Calculated properties

Calculations on Pb substituting for Sn (Pb_Sn) in Ge1 Ru4 Sn1 Zn2 [P4/mmm] (1/4 substitution) with r2SCAN+rVV10+SOC (remark: doubtful: it includes the strain energy of another functional's geometry) yield an energy of substitution of 1.58 eV.
Calculations on Y substituting for Ca (Y_Ca) in Ca1 Cu1 F5 [C2/c] (1/4 substitution) with HSE06 (remark: not the ground state) yield an energy of substitution of -4.39 eV.